Calculated properties

r2SCAN gives the (010) surface of V<sub>3</sub>C<sub>2</sub> [Cmcm] (t<sub>film</sub> = 18.6 Å) a vacuum work function of 4.68 eV.
HSE06 gives the (110) surface of Zr<sub>3</sub>NbPd<sub>2</sub> [P4/mmm] (t<sub>film</sub> = 9.5 Å) a calculated energy band gap of 0.00 eV.
SevenNet-l3i5 (machine-learned potential) gives the (0001) surface of In<sub>2</sub>Te [P-3m1] (t<sub>film</sub> = 16.6 Å) a surface energy per unit area of 0.13 J/m^2.
r2SCAN+rVV10 predicts that a double perovskite La2NiRuO6(010) slab (film 8.5 angstroms in thickness) has a maximum local spin moment of 1.624 μ_B.
vdW-DF-cx gives Ti<sub>3</sub>Si<sub>2</sub>Ge<sub>4</sub> [C2] (remark: doubtful: it includes the strain energy of another functional's geometry) a formation energy from the elements of -0.50 eV atom⁻¹.
PET-MAD-S 1.6 (machine-learned potential) gives a Ba substitutional on Sr (Ba<sub>Sr</sub>) (9-fold site) in Sr<sub>5</sub>MgZn<sub>2</sub> [Fmmm] (1 out of 20) an energy of substitution of 0.03 eV.
HSE06 predicts that the (11-20) surface of MnCuGa [P-6m2] (4.1 Å film) has a total magnetic moment per atom of 1.36 μB/atom.
GW (G0W0 from r2SCAN) predicts that a neutral Hf antisite on the Sn site (Hf<sub>Sn</sub>) (site 1 of 2) in HfZrSn<sub>2</sub>S<sub>8</sub> [I-4m2] (24-site supercell) has a calculated largest energy gap near the Fermi level of 2.571 eV and a calculated highest occupied to lowest unoccupied eigenvalue gap of 2.571 eV.
r2SCAN predicts that a H substitutional on O (H<sub>O</sub>) (next to 1 Hf and 2 Zr) in HfZr<sub>2</sub>TiO<sub>8</sub> [C2/m] (1 out of 24) has an energy of substitution of 5.51 eV.
r2SCAN gives SrMnSb<sub>2</sub> [P4/nmm] (remark: not the ground state) a calculated energy band gap of 0.00 eV.
LDA gives a neutral In vacancy (site 1 of 2) in In5AlAs6 [P31m] (36-atom cell) (remark: doubtful) a net μ<sub>spin</sub> per cell of 0.001 μ_B and a maximum local spin moment of 0.000 μ_B.
BLYP predicts that a neutral La antisite on the Au site (La<sub>Au</sub>) in LaAuO<sub>3</sub> [P2<sub>1</sub>/m] (30-atom cell, chemical potentials of the pure elements) (remark: doubtful: it includes the strain energy of another functional's geometry) has an E<sub>form</sub> of -6.46 eV.
PBEsol+DMFT predicts that Sb substituting for Ta in NiTa2O6 [P42/mnm] (1 in 8) has a highest long-lived on-site d-electron moment in the paramagnetic (PM) phase of 1.869 μ_B and a largest instantaneous d-electron local moment of 1.908 μ_B.
HSE06 predicts that a neutral vacant S site (Vac<sub>S</sub>) in TiCu<sub>3</sub>S<sub>4</sub> [I-42m] (32-atom cell, chemical potentials of the pure elements) (remark: doubtful: it includes the strain energy of another functional's geometry) has an E<sub>form</sub> of 0.97 eV.
LDA predicts that the (100) surface of Pb<sub>3</sub>SnSe<sub>4</sub> [I4/mmm] (t<sub>film</sub> = 12.1 Å) has a calculated direct gap E<sub>g</sub>,dir of 0.751 eV.
r2SCAN gives LaAu<sub>3</sub> [P6<sub>3</sub>/mmc] a mean atomic volume of 22.7 Å³/atom.